Simulation summary

[r²SCAN] underdense amorphous InGaZnO4 of density 4.75 g/cm³, Ga atom (bonded to 4 O; 3.53 Å from the defect) at interstitial H (charge +1; as a hydroxyl; nearest metals Ga at 2.5 Å, In at 2.8 Å, In at 2.9 Å, In at 3.0 Å and In at 3.0 Å) (remark: such values missed their lab check; a learned potential made the glass; includes a lasting rearrangement of the glass): C_Q (e²qQ/h) of ⁷¹Ga = 25.4 MHz, quadrupole asymmetry parameter η = 0.61